r2SCAN gives the Ti$_{3}$Co$_{2}$Al$_{3}$(10$\bar{1}$0) surface in P$\bar{6}$2m (11.6 Å thick) a density of states within about 0.2 eV of the Fermi level of 0.745 states/eV per atom. PBEsol gives the (101) surface of Ti5Fe4Ga in P4/mmm (11.5 Å film) a density of states within about 0.2 eV of the Fermi level of 0.728 states/eV per atom. AM05 predicts that the La$_{5}$FeAg$_{2}$(010) surface in Pbam (6.1 Å thick) (remark: doubtful) has a density of states within about 0.2 eV of the Fermi level of 1.090 states/eV per atom. r2SCAN+rVV10 predicts that the Mg$_{2}$In$_{3}$(0001) surface in R$\bar{3}$m (12.2 Å thick) has a density of states within about 0.2 eV of the Fermi level of 0.504 states/eV per atom. HISS gives the YNb$_{2}$O$_{6}$(010) surface in C2/m (5.7 Å thick) a density of states within about 0.2 eV of the Fermi level of 0.204 states/eV per atom. LDA predicts that the Sn$_{4}$PSe$_{3}$(100) surface in I4/mmm (8.7 Å thick) has a density of states within about 0.2 eV of the Fermi level of 0.327 states/eV per atom. r2SCAN+SOC predicts that MgSnP in P4/nmm has a density of states within about 0.2 eV of the Fermi level of 0.229 states/eV per atom. LDA predicts that Sc$_{6}$Sn$_{2}$N in Fm$\bar{3}$m has a density of states within about 0.2 eV of the Fermi level of 1.082 states/eV per atom. TM predicts that the MgHf$_{2}$C(11$\bar{2}$0) surface in R$\bar{3}$m (6.5 Å thick) has a density of states within about 0.2 eV of the Fermi level of 0.863 states/eV per atom. LDA predicts that TiIrZn$_{2}$ in P2$_{1}$/m has a density of states within about 0.2 eV of the Fermi level of 0.424 states/eV per atom. r2SCAN predicts that the (001) surface of CaMn4Ge6 in I-42m (13.1 Å film) has a density of states within about 0.2 eV of the Fermi level of 0.406 states/eV per atom, a spin polarisation near the Fermi level of -20.07 % and a largest spin moment on one atom of 3.695 μB. HSE06 gives the Ti$_{4}$InBiN$_{2}$(11$\bar{2}$0) surface in P$\bar{6}$m2 (6.4 Å thick) a density of states within about 0.2 eV of the Fermi level of 0.417 states/eV per atom. PBEsol gives the (100) surface of PtPd4Bi in C2/m (9.3 Å film) a density of states within about 0.2 eV of the Fermi level of 0.746 states/eV per atom. r2SCAN+SOC gives the AgIn$_{8}$(100) surface in I4/mmm (9.8 Å thick) a density of states within about 0.2 eV of the Fermi level of 0.362 states/eV per atom. r2SCAN predicts that the (010) surface of V3B4 in Immm (4.5 Å film) has a density of states within about 0.2 eV of the Fermi level of 0.745 states/eV per atom. PBEsol gives the TaW$_{2}$Mo$_{4}$(010) surface in Cm (7.9 Å thick) a density of states within about 0.2 eV of the Fermi level of 0.944 states/eV per atom.